Q: What does r2SCAN+rVV10 give for BaScON [P4/nmm]?
A: The volume is 17 Å³ per atom.

Task: estimate the r²SCAN result for Li2GdScNb20O32 [P1].
Answer: volume 13 Å³ per atom

Task: estimate the HSE06+D3 result for RhPd4HgCd4 [R3m].
Answer: volume 16 Å³ per atom

Task: estimate the HSE06 result for Cd15PbGe8Si8P32 [P-4].
Answer: volume 22 Å³ per atom

Task: estimate the HSE06+D3 result for Cu<sub>3</sub>Li<sub>5</sub>Cs<sub>8</sub>Te<sub>8</sub> [P222].
Answer: volume 31 Å³ per atom

Task: estimate the r2SCAN+rVV10 result for Ru2GaAs [P21].
Answer: volume 14 Å³ per atom

Q: What does r²SCAN give for AlCo<sub>16</sub>Nb<sub>16</sub>Ge<sub>12</sub>Si<sub>3</sub> [I-43m]?
A: The volume is 15 Å³ per atom.

Task: estimate the r2SCAN+rVV10 result for Nb<sub>5</sub>SbSe<sub>3</sub> [P2<sub>1</sub>/c] (spin-unpolarized).
Answer: volume 19 Å³ per atom

Q: What does r²SCAN give for K<sub>23</sub>TlC<sub>12</sub>N<sub>24</sub> [Cm]?
A: The volume is 18 Å³ per atom.

Task: estimate the HSE06 result for Ta<sub>2</sub>Ti<sub>2</sub>CrAlO<sub>12</sub> [Cmmm].
Answer: volume 10 Å³ per atom

Q: What does r2SCAN+rVV10 give for SnMgLa<sub>2</sub>O<sub>6</sub> [P2<sub>1</sub>/c]?
A: The volume is 13 Å³ per atom.

Task: estimate the r²SCAN result for Be<sub>2</sub>Ni<sub>3</sub> [I4/mmm].
Answer: volume 9 Å³ per atom